DFT results

According to ωB97M-V//ωB97X-D3(BJ), the gas-phase dissociation Sc(NHMe)3⁺ → Sc(NHMe)2 + NHMe⁺ (rearranged) (remark: not checked against measurements) has a dissociation energy D_0 of 2.40 eV.
At the ωB97M-V//ωB97X-D3(BJ) level, the gas-phase dissociation Mn(NH2)(CO)3⁻ → Mn(NH2)(CO)2⁻ + CO (remark: not checked against measurements; unsure, as CCSD(T) disagrees; the double hybrid and the other functionals disagree; a ground state's spin is unsure; spin-contaminated) shows a dissociation energy D_0 of 1.13 eV.